First-principles data

HSE06 on r2SCAN geometries gives an O atom (neighbours Ga at 1.86 Å (which has 4 O), Ga at 1.99 Å (5 O), In at 2.23 Å (5 O), In at 2.28 Å (5 O); 2.23 Å from the defect) at an O vacancy holding one H (charge -1; as H on metal; the missing O was bonded to 3 In; nearest metals In at 1.6 Å, In at 2.1 Å, In at 2.2 Å, Ga at 2.9 Å and Ga at 3.5 Å) in InGaZnO4 (amorphous, quench rate = 3 K/ps) (remark: such values missed their lab check; a learned potential made the glass; metals trap two of the electrons, and in HSE06 such forms are almost never as stable as charge +1) a ¹⁷O NMR quadrupolar coupling parameter C_Q of -3.12 MHz and an electric field gradient asymmetry parameter of 0.62.
HSE06 on r2SCAN geometries gives an O atom (bonded to 2 In and 1 Ga; 2.97 Å from the defect) at an O vacancy holding one H (charge +1; as H on metal; the missing O was bonded to 2 In and 1 Ga; nearest metals In at 2.0 Å, In at 2.4 Å, Ga at 2.4 Å, Ga at 3.2 Å and Zn at 3.5 Å) in amorphous oxide with a metal composition of In:Ga:Zn = 3:1:2 (remark: such values missed their lab check; a learned potential made the glass) a ¹⁷O NMR quadrupolar coupling parameter C_Q of 6.49 MHz.
HSE06 on r2SCAN geometries gives an O atom (bonded to 1 Ga and 3 Zn at 1.86 to 2.36 Å) in amorphous oxide with a metal composition of In:Ga:Zn = 1:1:4 (no defects, quench #4) (remark: such values missed their lab check; a learned potential made the glass) a ¹⁷O NMR quadrupolar coupling parameter C_Q of 2.72 MHz.